r2SCAN ΔSCF on r2SCAN+rVV10 geometries gives a Cl atom (bonded to Al, and to Hf of the surface) of intact adsorbed AlMeCl2 on a-HfO2 functionalized with OH at 6.7 groups/nm² (surface concentration Γ = 0.84 nm⁻²) (remark: its lab check passed, but had no case like this; one small patch, and a learned potential made the glass; partly dissociated, with a bond stretched by over 18%) a Cl 2p3/2 binding energy (referenced to the vacuum level of the adsorbate-free surface, calibrated to one measured line) of 202.50 eV.